Computed values

According to ωB97X-D3(BJ), the gas-phase ligand-exchange TS for WOCl4 + GeH4 → WH(O)Cl3 + GeH3Cl (singlet pathway) has a Ge-Cl distance (forming bond) of 2.55 Å and a Ge-Cl Mayer bond order (forming bond) of 0.44.
At the ωB97X-D3(BJ) level, the gas-phase ligand-exchange TS for SnCl2 + GeH4 → SnHCl + GeH3Cl (singlet pathway) shows a Ge-Cl distance (forming bond) of 2.45 Å and a Ge-Cl Mayer bond order (forming bond) of 0.51.
According to ωB97X-D3(BJ), the gas-phase ligand-exchange TS for ZrCl4 + GeH4 → ZrHCl3 + GeH3Cl (singlet pathway) has a Ge-Cl distance (forming bond) of 2.36 Å and a Ge-Cl Mayer bond order (forming bond) of 0.62.